| formula | system | functional | remark | ¹⁷O quadrupolar coupling constant C_Q [MHz] |
|---|---|---|---|---|
| amorphous InGaZnO4 (cooled at 270 K/ps) | O atom (bonded to 3 In and 1 Ga; 3.94 Å from the defect) at an O vacancy (charge 0; the missing O was bonded to 2 In and 2 Zn; nearest metals Zn at 1.7 Å, In at 1.9 Å, In at 2.1 Å, Zn at 2.6 Å and Zn at 3.2 Å) | HSE06 on r²SCAN geometries | such values missed their lab check; a learned potential made the glass; the sign means little, as η is near 1 | 3.22 |
| amorphous oxide of In and Ga in the atomic ratio 3:1 | O atom (bonded to 4 In; 2.99 Å from the defect) at an O vacancy holding two H (charge +2; as one H on metal and a hydroxyl; the missing O was bonded to 2 In and 2 Ga; nearest metals Ga at 2.0 Å, In at 2.2 Å, Ga at 2.2 Å, In at 2.7 Å and Ga at 3.4 Å) | HSE06 on r²SCAN geometries | such values missed their lab check; a learned potential made the glass; the sign means little, as η is near 1 | 1.49 |